Computed values

Formula & Symmetry & Case & Theory & Remark & Wave number within the harmonic approximation [cm-1] \\
\hline
monoclinic HfO2 & P21/c & C on O's site next to Lu on Hf's site, charge +3, at a 3-fold site of O, C1 symmetry, local vibrational mode: the highest of 3 & HSE06 at r2SCAN's lattice & its lab check passed, but had no case like this; the structure may be metastable in r2SCAN & 1342 \\